r²SCAN+rVV10 run on (0001)-oriented wurtzite-phase ZnO, surface-hydroxylated to 5.6 bridging OH groups/nm², surface O atom (bonded to 3 Zn, and to In of the adsorbate; level with the adsorbate-free surface's top heavy atom; one of 2 alike) beside the adsorbed product of the step O-H* + O-InMe2* → (O)2InMe* + CH4 (earlier: InMe3 binds at O-H and loses Me as CH4), coverage 0.92 per nm² (remark: the slab has an unscreened polarization field; the product may have lower forms) finished: shortest O–Zn bond length = 2.03 Å, longest O-Zn bond distance = 2.20 Å, bond length between surface O and adsorbate In = 2.08 Å